First-principles data

Task: estimate the r²SCAN+rVV10 result for Al1 Ta4 Te4 [#55].
Answer: bulk modulus B 31 GPa

Q: What does r2SCAN give for Nb3 O24 Sc11 [#1]?
A: The shear modulus G is 81 GPa and the Young's modulus is 212 GPa.